DFT results

Q: What does GGA-PBEsol give for a neutral Ga vacancy in zinc-blende GaP (F-43m) (32-atom cell)?
A: The average outward movement of the atoms coordinating the defect site is -0.157 Å and the greatest distance moved by any host atom is 0.157 Å.